the gas-phase dissociative ionization e⁻ + VCp2 → VCp + Cp⁺ + 2 e⁻ was studied in PBE0-D3(BJ)//ωB97X-D3(BJ) (remark: not checked against measurements), where its Eth (thermochemical, 0 K) equals 13.21 eV.
Within CCSD(T)//ωB97X-D3(BJ), the gas-phase dissociative electron attachment e⁻ + HNEtMe → NHEt⁻ + CH3 (parent molecule: ethylmethylamine) (remark: not checked against measurements) is found to have an Eth (thermochemical, 0 K) of 2.82 eV.
the process e⁻ + TiF4(CO) → TiF4⁻ + CO (DEA, gas phase) was studied in ωB97M-V//ωB97X-D3(BJ) (remark: not checked against measurements), where its Eth (thermochemical, 0 K) equals -1.64 eV.
Within B2GP-PLYP-D3(BJ)//ωB97X-D3(BJ), the gas-phase dissociative ionization e⁻ + BHMeCl → BHMe⁺ + Cl + 2 e⁻ (remark: not checked against measurements) is found to have an Eth (thermochemical, 0 K) of 12.22 eV.
Within PBE0-D3(BJ)//ωB97X-D3(BJ), the gas-phase dissociative electron attachment e⁻ + SnHMe3 → SnHMe2 + CH3⁻ (remark: not checked against measurements) is found to have an Eth (thermochemical, 0 K) of 2.95 eV.
the gas-phase ion-pair formation e⁻ + NbF5 → NbF4⁺ + F⁻ + e⁻ was studied in CCSD(T)//ωB97X-D3(BJ) (remark: not checked against measurements), where its Eth (thermochemical, 0 K) equals 10.18 eV.
Within ωB97M-V//ωB97X-D3(BJ), the dissociation of an isolated OsI3 molecule into OsI2 and I⁻ upon capture of a free electron (remark: not checked against measurements) is found to have an Eth (thermochemical, 0 K) of -1.14 eV.
Within B2GP-PLYP-D3(BJ)//ωB97X-D3(BJ), the process e⁻ + SnF2(OH) → SnF2⁻ + OH (DEA, gas phase) (remark: not checked against measurements) is found to have an Eth (thermochemical, 0 K) of 0.47 eV.
Within PBE0-D3(BJ)//ωB97X-D3(BJ), the gas-phase dissociative ionization e⁻ + Ir(EtCp)(cod) → Ir(EtCp)⁺ + cod + 2 e⁻ (cod: 1,5-cyclooctadiene) (remark: not checked against measurements) is found to have an Eth (thermochemical, 0 K) of 11.57 eV.
Within PBE0-D3(BJ)//ωB97X-D3(BJ), the ion-pair process e⁻ + FeF(CO)2 → [FeF(CO)]⁻ + [CO]⁺ + e⁻ (gas phase) (remark: not checked against measurements; a ground state's spin is unsure) is found to have an Eth (thermochemical, 0 K) of 13.64 eV.
the gas-phase ion-pair formation e⁻ + GeCl3(acac) → GeCl3⁻ + acac⁺ (rearranged) + e⁻ (acac: acetylacetonato) was studied in ωB97M-V//ωB97X-D3(BJ) (remark: not checked against measurements), where its Eth (thermochemical, 0 K) equals 7.38 eV.
the process e⁻ + ZrCl3(NCO) → ZrCl3⁻ + NCO (DEA, gas phase) was studied in ωB97M-V//ωB97X-D3(BJ) (remark: not checked against measurements; a ground state's spin is unsure), where its Eth (thermochemical, 0 K) equals 3.54 eV.
Within r²SCAN-D4//ωB97X-D3(BJ), the polar dissociation of an isolated GaH2Br molecule to GaH2⁺ and Br⁻ by electron impact (remark: not checked against measurements) is found to have an Eth (thermochemical, 0 K) of 7.81 eV.
Within CCSD(T)//ωB97X-D3(BJ), the gas-phase dissociative electron attachment e⁻ + AlHMe → AlH⁻ + CH3 (remark: not checked against measurements) is found to have an Eth (thermochemical, 0 K) of 1.70 eV.
Within CCSD(T)//ωB97X-D3(BJ), Mn(CO)3⁻ formation by electron attachment to gas-phase MnH(CO)3 with loss of a neutral hydrogen atom (remark: not checked against measurements; some of this molecule's thresholds have a large triples correction; a ground state's spin is unsure; spin-contaminated) is found to have an Eth (thermochemical, 0 K) of 1.27 eV.
Within CCSD(T)//ωB97X-D3(BJ), the dissociation of an isolated GeFI3 molecule into GeFI2 and I⁻ upon capture of a free electron (remark: not checked against measurements) is found to have an Eth (thermochemical, 0 K) of -0.54 eV.
the gas-phase dissociative ionization e⁻ + Hf(OMe)4(CO) → Hf(OMe)3(CO) + OCH3⁺ (rearranged) + 2 e⁻ was studied in B2GP-PLYP-D3(BJ)//ωB97X-D3(BJ) (remark: not checked against measurements), where its Eth (thermochemical, 0 K) equals 11.73 eV.
the gas-phase dissociative ionization e⁻ + SiH2(nPr) → SiH2 + nPr⁺ (rearranged) + 2 e⁻ was studied in ωB97M-V//ωB97X-D3(BJ) (remark: not checked against measurements), where its Eth (thermochemical, 0 K) equals 9.58 eV.
Within B2GP-PLYP-D3(BJ)//ωB97X-D3(BJ), the gas-phase dissociative ionization e⁻ + SiH3(StBu) → SiH3⁺ + StBu + 2 e⁻ (remark: not checked against measurements) is found to have an Eth (thermochemical, 0 K) of 11.58 eV.
the gas-phase dissociative electron attachment e⁻ + SnCl2(OMe) → SnCl(OMe)⁻ + Cl was studied in PBE0-D3(BJ)//ωB97X-D3(BJ) (remark: not checked against measurements), where its Eth (thermochemical, 0 K) equals 0.76 eV.
the gas-phase ion-pair formation e⁻ + NiHF → NiF⁺ + H⁻ + e⁻ was studied in ωB97M-V//ωB97X-D3(BJ) (remark: not checked against measurements), where its Eth (thermochemical, 0 K) equals 11.22 eV.
Within PBE0-D3(BJ)//ωB97X-D3(BJ), the OH⁺ + SiCl2 + 2e⁻ fragmentation channel of gas-phase SiCl2(OH) under electron impact (remark: not checked against measurements) is found to have an Eth (thermochemical, 0 K) of 16.54 eV.
Within B2GP-PLYP-D3(BJ)//ωB97X-D3(BJ), the gas-phase dissociative ionization e⁻ + (SiMe2O)3 → C6H17O3Si3⁺ (SMILES [CH2][Si]1(C)O[Si](C)(C)O[Si](C)(C)O1) (rearranged) + H + 2 e⁻ (parent molecule: hexamethylcyclotrisiloxane) (remark: not checked against measurements) is found to have an Eth (thermochemical, 0 K) of 10.34 eV.
the appearance of Br⁺ from gaseous CFClBr2 under electron impact (co-products: CFClBr + 2 e⁻) was studied in CCSD(T)//ωB97X-D3(BJ), where its Eth (thermochemical, 0 K) equals 14.18 eV.
the gas-phase dissociative electron attachment e⁻ + W(CO)4(CNMe) → W(CO)3(CNMe)⁻ + CO (CNMe: methyl isocyanide) was studied in B2GP-PLYP-D3(BJ)//ωB97X-D3(BJ) (remark: not checked against measurements), where its Eth (thermochemical, 0 K) equals 0.50 eV.
the electron-induced dipolar dissociation of gaseous Rh(OH)2 into Rh(OH)⁺ and OH⁻ was studied in B2GP-PLYP-D3(BJ)//ωB97X-D3(BJ) (remark: not checked against measurements; a ground state's spin is unsure), where its Eth (thermochemical, 0 K) equals 9.95 eV.
the gas-phase dissociative electron attachment e⁻ + CH2OMe → CH3OCH + H⁻ (parent molecule: methoxymethyl radical) was studied in CCSD(T)//ωB97X-D3(BJ) (remark: not checked against measurements), where its Eth (thermochemical, 0 K) equals 2.67 eV.
the gas-phase dissociative ionization e⁻ + SnCl2(AsH3) → SnCl2 + AsH3⁺ + 2 e⁻ was studied in PBE0-D3(BJ)//ωB97X-D3(BJ) (remark: not checked against measurements), where its Eth (thermochemical, 0 K) equals 10.09 eV.
the gas-phase dissociative electron attachment e⁻ + AsOF3 → AsF3 + O⁻ was studied in r²SCAN-D4//ωB97X-D3(BJ) (remark: not checked against measurements), where its Eth (thermochemical, 0 K) equals 1.37 eV.
Within B2GP-PLYP-D3(BJ)//ωB97X-D3(BJ), the reaction SnF3(NH2)(g) + e⁻ → SnF3(g) + NH2⁻(g) (remark: not checked against measurements) is found to have an Eth (thermochemical, 0 K) of 2.44 eV.
Within CCSD(T)//ωB97X-D3(BJ), the gas-phase dissociative electron attachment e⁻ + Al(SiH3)2 → Al(SiH3) + SiH3⁻ (remark: not checked against measurements) is found to have an Eth (thermochemical, 0 K) of 0.25 eV.
Within ωB97M-V//ωB97X-D3(BJ), the gas-phase dissociative electron attachment e⁻ + AsH2(OSiMe3) → AsH2 + OSiMe3⁻ (remark: not checked against measurements) is found to have an Eth (thermochemical, 0 K) of 0.51 eV.